[LAK on r²SCAN geometries] low-density non-crystalline InGaZnO₄ (mass density 5.24 g/cm³), H atom (neighbours In at 1.77 Å (which has 4 O); nearest O at 2.69 and 2.79 Å) at interstitial H (charge -1; as H on metal; nearest metals In at 1.8 Å, In at 2.9 Å, Zn at 3.3 Å, In at 3.4 Å and Zn at 3.5 Å) (remark: such values missed their lab check, which had only other elements; a learned potential made the glass; usually not the lowest form at this charge): nuclear quadrupole coupling constant C_Q of ²H = 0.052 MHz, EFG tensor asymmetry = 0.14